{"compound": "Ti3GaO6", "space_group": "R3", "method": "DFT (r2SCAN)", "remark": "doubtful: two programs disagree under PBEsol", "net spin moment [μB per atom]": 0.30}